{"formula": "two-atom system of uncharged Mg and Ta in free space", "case": "b = 0 trajectory on the lowest electronic state found, as a function of relative translational energy", "xc": "scalar-relativistic r2SCAN", "remark": "not checked against measurements; lacks spin-orbit coupling, which matters here", "r_min(E = 1 eV) [Å]": 2.152, "r_min(E = 3 eV) [Å]": 1.952, "r_min(E = 10 eV) [Å]": 1.618, "r_min(E = 30 eV) [Å]": 1.315, "r_min(E = 100 eV) [Å]": 1.017}
{"formula": "two-atom system of uncharged Mo and Ba in free space", "case": "b = 0 trajectory on the lowest electronic state found, as a function of relative translational energy", "xc": "scalar-relativistic ωB97M-V", "remark": "not checked against measurements", "r_min(E = 1 eV) [Å]": 2.134, "r_min(E = 3 eV) [Å]": 1.952, "r_min(E = 10 eV) [Å]": 1.743, "r_min(E = 30 eV) [Å]": 1.516, "r_min(E = 100 eV) [Å]": 1.238, "r_min(E = 300 eV) [Å]": 0.976}
{"formula": "two-atom system of uncharged B and Pd in free space", "case": "b = 0 trajectory on the lowest electronic state found, as a function of relative translational energy", "xc": "scalar-relativistic Hartree-Fock", "remark": "not checked against measurements", "r_min(E = 1 eV) [Å]": 1.413, "r_min(E = 3 eV) [Å]": 1.328, "r_min(E = 10 eV) [Å]": 1.173, "r_min(E = 30 eV) [Å]": 0.996, "r_min(E = 100 eV) [Å]": 0.789, "r_min(E = 300 eV) [Å]": 0.589}
{"formula": "two-atom system of uncharged Ne and Ni in free space", "case": "b = 0 trajectory on the lowest electronic state found, as a function of relative translational energy", "xc": "scalar-relativistic ωB97M-V", "remark": "not checked against measurements", "r_min(E = 1 eV) [Å]": 1.802, "r_min(E = 3 eV) [Å]": 1.536, "r_min(E = 10 eV) [Å]": 1.275, "r_min(E = 30 eV) [Å]": 1.061, "r_min(E = 100 eV) [Å]": 0.820, "r_min(E = 300 eV) [Å]": 0.599}
{"formula": "two-atom system of uncharged Ca and Ta in free space", "case": "b = 0 trajectory on the lowest electronic state found, as a function of relative translational energy", "xc": "scalar-relativistic Hartree-Fock", "remark": "not checked against measurements; lacks spin-orbit coupling, which matters here", "r_min(E = 3 eV) [Å]": 2.090, "r_min(E = 10 eV) [Å]": 1.712, "r_min(E = 30 eV) [Å]": 1.407, "r_min(E = 100 eV) [Å]": 1.096}
{"formula": "an isolated pair of neutral Ge and Ba atoms", "case": "lowest electronic state found, head-on collision, by centre-of-mass energy", "xc": "scalar-relativistic r2SCAN", "remark": "not checked against measurements", "r_min(E = 1000 eV) [Å]": 0.667, "r_min(E = 3000 eV) [Å]": 0.4714}
{"formula": "two-atom system of uncharged Sc and Re in free space", "case": "b = 0 trajectory on the lowest electronic state found, as a function of relative translational energy", "xc": "scalar-relativistic r2SCAN", "remark": "not checked against measurements", "r_min(E = 300 eV) [Å]": 0.839, "r_min(E = 1000 eV) [Å]": 0.620, "r_min(E = 3000 eV) [Å]": 0.4424}
{"formula": "an isolated pair of neutral Li and Cu atoms", "case": "lowest electronic state found, head-on collision, by centre-of-mass energy", "xc": "scalar-relativistic LDA", "remark": "not checked against measurements", "r_min(E = 1 eV) [Å]": 1.374, "r_min(E = 3 eV) [Å]": 1.253, "r_min(E = 10 eV) [Å]": 1.043, "r_min(E = 30 eV) [Å]": 0.834, "r_min(E = 100 eV) [Å]": 0.614, "r_min(E = 300 eV) [Å]": 0.4226}
{"formula": "two-atom system of uncharged F and Ar in free space", "case": "b = 0 trajectory on the lowest electronic state found, as a function of relative translational energy", "xc": "scalar-relativistic ωB97M-V", "remark": "not checked against measurements", "r_min(E = 1 eV) [Å]": 1.813, "r_min(E = 3 eV) [Å]": 1.574, "r_min(E = 10 eV) [Å]": 1.270, "r_min(E = 30 eV) [Å]": 1.002, "r_min(E = 100 eV) [Å]": 0.765, "r_min(E = 300 eV) [Å]": 0.572}
{"formula": "two-atom system of uncharged Li and K in free space", "case": "b = 0 trajectory on the lowest electronic state found, as a function of relative translational energy", "xc": "scalar-relativistic PBE0", "remark": "not checked against measurements", "r_min(E = 1000 eV) [Å]": 0.2437, "r_min(E = 3000 eV) [Å]": 0.1282}
{"formula": "two-atom system of uncharged O and Cs in free space", "case": "b = 0 trajectory on the lowest electronic state found, as a function of relative translational energy", "xc": "scalar-relativistic MP2", "remark": "not checked against measurements", "r_min(E = 1 eV) [Å]": 1.578, "r_min(E = 3 eV) [Å]": 1.498, "r_min(E = 10 eV) [Å]": 1.344, "r_min(E = 30 eV) [Å]": 1.161, "r_min(E = 100 eV) [Å]": 0.934, "r_min(E = 300 eV) [Å]": 0.704}
{"formula": "two-atom system of uncharged Sn and Hg in free space", "case": "b = 0 trajectory on the lowest electronic state found, as a function of relative translational energy", "xc": "scalar-relativistic LDA", "remark": "not checked against measurements", "r_min(E = 1000 eV) [Å]": 0.766, "r_min(E = 3000 eV) [Å]": 0.564}
{"formula": "two-atom system of uncharged Cr and Rb in free space", "case": "b = 0 trajectory on the lowest electronic state found, as a function of relative translational energy", "xc": "scalar-relativistic ωB97M-V", "remark": "not checked against measurements", "r_min(E = 1 eV) [Å]": 2.207, "r_min(E = 3 eV) [Å]": 1.953, "r_min(E = 10 eV) [Å]": 1.635, "r_min(E = 30 eV) [Å]": 1.346, "r_min(E = 100 eV) [Å]": 1.050, "r_min(E = 300 eV) [Å]": 0.808}
{"formula": "two-atom system of uncharged Li and Pd in free space", "case": "b = 0 trajectory on the lowest electronic state found, as a function of relative translational energy", "xc": "scalar-relativistic ωB97M-V", "remark": "not checked against measurements", "r_min(E = 1000 eV) [Å]": 0.3232, "r_min(E = 3000 eV) [Å]": 0.1904}
{"formula": "two-atom system of uncharged Li and Au in free space", "case": "b = 0 trajectory on the lowest electronic state found, as a function of relative translational energy", "xc": "scalar-relativistic r2SCAN", "remark": "not checked against measurements", "r_min(E = 1000 eV) [Å]": 0.3582, "r_min(E = 3000 eV) [Å]": 0.2239}
{"formula": "two-atom system of uncharged Ne and Cd in free space", "case": "b = 0 trajectory on the lowest electronic state found, as a function of relative translational energy", "xc": "scalar-relativistic PBE0", "remark": "not checked against measurements", "r_min(E = 1 eV) [Å]": 2.131, "r_min(E = 3 eV) [Å]": 1.805, "r_min(E = 10 eV) [Å]": 1.493, "r_min(E = 30 eV) [Å]": 1.239, "r_min(E = 100 eV) [Å]": 0.963, "r_min(E = 300 eV) [Å]": 0.713}